Calculated properties

Within PET-OMat-S (machine-learned potential), MnCo6Pt (P4/mmm) (+2% uniaxial strain along [110], other dimensions held) is found to have an energy relative to the unstrained structure of 3.461 meV per atom and a uniaxial tensile stress (negative in compression) of 4.699 GPa.
Within r2SCAN, Ti2Si3C5 (R3m) (+1.2% biaxial strain in the (0001) plane) is found to have an energy relative to the unstrained structure of 4.340 meV per atom and a mean biaxial stress (tension positive) of 5.091 GPa.
A free-standing 2D crystal of MoSeTe (biaxial strain ε∥ = -1.5%) was studied in PBEsol, where its energy relative to the unstrained structure equals 7.033 meV per atom and its mean normal membrane stress (tension positive) equals -2.122 N/m.
trigonal TiWN (P3m1, trigonal) (uniaxially strained by +3% along [0001]) was studied in PET-OMAD-S (machine-learned potential), where its energy relative to the unstrained structure equals 8.539 meV per atom and its uniaxial tensile stress (negative in compression) equals 7.777 GPa.
Within PET-OMat-S (machine-learned potential), tetragonal WMoO6 (P4cc, tetragonal) (biaxially strained by +2% in the (110) plane) is found to have an energy relative to the unstrained structure of 8.408 meV per atom and a mean biaxial stress (tension positive) of 5.099 GPa.
Within EAM (force field), Ti2CuAl (Pmmm) (+3% shear strain between [001] and [100]) (remark: doubtful: it relaxed to a cell whose proportions differ from the given one's by over 8%) is found to have an energy relative to the unstrained structure of 0.969 meV per atom and a τ of 0.634 GPa.
trigonal Na3ClI2 (P-3m1, trigonal) (+3% biaxial strain parallel to (0001), zero out-of-plane strain) was studied in PBE, where its energy relative to the unstrained structure equals 5.308 meV per atom and its mean biaxial stress (tension positive) equals 1.073 GPa.
Within SevenNet-l3i5 (machine-learned potential), a free-standing 2D crystal of WSeTe (biaxial strain ε∥ = +0.8%) is found to have an energy relative to the unstrained structure of 1.581 meV per atom and a mean normal membrane stress (tension positive) of 0.917 N/m.